First-principles data

With isotropic Eliashberg theory in PBEsol, we obtain for LiTaRu2 (Fm-3m) a superconducting critical temperature Tc from the isotropic Eliashberg equations of 1.4 K.